Compound; Space group; Method; Result; observed
Bi3SbTe6; P21/m, no. 11; DFT-HSE06; computed Eg^dir 1.00 eV; -
ordered Ga0.5Al0.5Sb; R3m, no. 160; DFT-HSE06; "computed Eg^dir 0.99 eV; computed electronic band gap Eg with SOC included 0.76 eV"; -
BaZnSe2O6; P21/c, no. 14; DFT-HSE06; computed Eg^dir 5.36 eV; -
wurtzite-stannite HgCu2SiS4; -; DFT-HSE06; "computed Eg^dir 1.69 eV; calculated density 5.14 g cm⁻³; energy above the lowest-energy combination of other phases -30 meV/atom"; density 5.2271 g/cm³ (orthorhombic, X-ray density)
Zn(NO3)2·2H2O; P21/c, no. 14; DFT-HSE06; computed Eg^dir 5.47 eV; -
SrCaN2; C2/m; DFT-HSE06; "computed Eg^dir 1.36 eV; computed electronic band gap Eg with SOC included 1.23 eV"; -
GaAgCa2Te4; I-42m, no. 121; DFT-HSE06; computed Eg^dir 2.23 eV; -
Li2WO4-IV; C2/c; DFT-HSE06; "computed Eg^dir 5.34 eV; computed electronic band gap Eg with SOC included 5.21 eV"; Li2WO4 (R-3): optical gap 3.5 eV (indirect allowed Tauc fit, UV-Vis Kubelka-Munk Tauc plot)
Sn2K4Si3O12; R-3c, no. 167; PBE0; "computed Eg^dir 5.68 eV; calculated density 3.95 g cm⁻³"; -
Fe2GeO5; P-1, no. 2; DFT-HSE06; "computed Eg^dir 3.25 eV; calculated density 4.97 g cm⁻³; energy above the lowest-energy combination of other phases 18 meV/atom"; -
SrNaAs; P-62m, no. 189; DFT-HSE06; "computed Eg^dir 1.55 eV; computed electronic band gap Eg with SOC included 1.50 eV"; -
InZnAgSe3; I-42d, no. 122; DFT-HSE06; "computed Eg^dir 1.27 eV; computed electronic band gap Eg with SOC included 1.16 eV"; -